a-Al$_{2}$O$_{3}$ (7.2 OH/nm²), reaction O-H* + WCl5 → O-WCl4* + HCl at a full inhibitor layer of bis(dimethylamino)dimethylsilane (bound by SiMe2(NMe2)2 + H* → SiC4H12N* + C2H7N; 1.8 per nm²), 1.11 nm² surface unit cell; HSE06-D3(BJ)//r2SCAN+rVV10 (remark: not checked against measurements; one patch of a glass that a learned potential made; the slab has a lower form); reaction energy to the adsorbed products, relative to the separated reactants -1.38 eV; ΔE$_{r}$ for non-interacting reactants going to non-interacting products -1.42 eV
NH$_{3}$(a) → NH$_{2}$(a) + H(a) on the Mo(111) facet; RPBE//rev-vdW-DF2 (remark: not checked against measurements); ΔE$_{rxn}$ (species adsorbed separately) -0.55 eV
cyclo[C(CC)CCHCHCHCH]* → cyclo[C(CC)CCCHCHCH]* + H* on Ru(10$\bar{1}$5); rev-vdW-DF2 (remark: not checked against measurements); ΔE$_{rxn}$ (species adsorbed separately) 0.03 eV
CH$_{3}$C(O)$_{2}$CHC(CH$_{3}$)O(a) → CH$_{3}$C(O)$_{2}$CHC(CH$_{2}$)O(a) + H(a) on the Rh(211) facet; rev-vdW-DF2 (remark: not checked against measurements); ΔE$_{rxn}$ (species adsorbed separately) -0.48 eV
H-covered Si(110) with one adatom bound to each topmost Si, etch step (*Si)(*SiH)SiF2 + H2O2(g) → (*Si)SiF2(OH) + *SiH(OH) (H2O2 breaking the Si-Si chain bond; once the site has reacted with 1 HF), 1.25 nm² supercell; r2SCAN+rVV10 (remark: not checked against measurements); E$_{rxn}$ (product minus isolated reactants) -4.92 eV; reaction energy from separated reactants to product at the most favorable site found -5.01 eV
dissociation of adsorbed SiH$_{2}$F$_{2}$ into adsorbed SiHF$_{2}$ and H on Ni/Si-terminated NiSi(010) (b < a < c setting); optB88-vdW//rev-vdW-DF2 (remark: not checked against measurements); ΔE$_{rxn}$ (species adsorbed separately) -0.51 eV
clean (111) surface of copper, reaction RuO4 → RuO3* + O* at a full inhibitor layer of aniline (bound by aniline → C6H6N* + ½ H2; 5.4 per nm²), less one molecule per cell,, 1.48 nm² surface unit cell; optB88-vdW//r2SCAN+rVV10 (remark: not checked against measurements); reaction energy to the adsorbed products, relative to the separated reactants -1.50 eV
β-Si$_{3}$N$_{4}$(0001) surface terminated with 6.0 OH nm⁻² and 6.0 NH nm⁻², reaction O-H* + HfCp2Me2 → O-Hf(C5H5)Me2* + CpH (HfCp2Me2 = bis(cyclopentadienyl)dimethylhafnium), 1.50 nm² surface unit cell; ωB97M-V//r2SCAN+rVV10 (remark: not checked against measurements; the slab has a lower form); reaction energy to the adsorbed products, relative to the separated reactants -0.76 eV; ΔE$_{r}$ for non-interacting reactants going to non-interacting products -0.38 eV; desorption energy of the gaseous by-product 0.38 eV